r2SCAN run on ScCu5Ga7 [Imm2] finished: computed energy gap = 0.00 eV
r2SCAN run on LiSc2O3 [#65] finished: D_calc = 3.94 g/cm3, E_compound − E_competing phases = 26 meV/atom, cohesive energy per atom = 6.24 eV per atom, electronic density of states at the Fermi level N(E_F) = 0.21 per eV per atom
RPBE run on (100) Y3NiRh surface [#11] (remark: on the second side of (100), O next to Y, H to Ni and Y) finished: dissociation barrier of adsorbed H2O (RPBE) = 0.19 eV, transition-state energy E_TS for dissociative adsorption of H2O with the RPBE functional = -0.47 eV, RPBE dissociative adsorption energy of H2O (adjacent fragments) = -2.48 eV
PBEsol run on Sc6Mg2C [Fm-3m], (331) surface finished: surface energy γ = 1.44 J/m2
G0W0@r2SCAN (with r2SCAN's spin-orbit coupling added) run on NaGeTe2 [#2] finished: computed lowest direct G₀W₀ quasiparticle gap including SOC = 1.60 eV, computed energy difference between the lowest direct and fundamental quasiparticle gaps (G₀W₀ including spin–orbit coupling) = 0.07 eV
learned potential, on a structure that it relaxed and DFT didn't run on (11-20) BaNi3Si2 surface [#194] finished: MLIP adsorption energy of CO at the MLIP-relaxed geometry, without DFT relaxation = -1.64 eV
r2SCAN run on WCr [Cmmm] finished: cell volume per atom = 14.3 A^3/atom
r2SCAN+rVV10 run on MgHg2Te3 [#9], neutral Te vacancy (V_Te), Te-rich limit finished: ΔE_f = 1.72 eV
r2SCAN+rVV10 run on SrSc2Te4 [Pnma], (001) surface finished: surface energy γ = 0.68 J/m2
r2SCAN run on RbLiS2O7 [#2] finished: hole self-trapping energy = 0.985 eV, hole polaron level depth (ε_pol − E_VBM) = 2.52 eV
r2SCAN run on HfPt2Ag [#59] finished: cell volume per atom = 16.7 A^3/atom
r2SCAN run on (102) CuZn2AlSe4 surface [#82] finished: surface energy γ = 0.48 J/m2